Q: What does transition-state theory on r2SCAN+rVV10 give for a single Pt adatom on Ru(0001) (remark: this method missed its lab check on barriers)?
A: The hopping rate per path in the easiest direction at 25 °C is 2.7e+07 s⁻¹, the hopping rate per path in the easiest direction at 100 °C is 2.5e+08 s⁻¹, the hopping rate per path in the easiest direction at 250 °C is 3.2e+09 s⁻¹ and the hopping rate per path in the easiest direction at 400 °C is 1.3e+10 s⁻¹.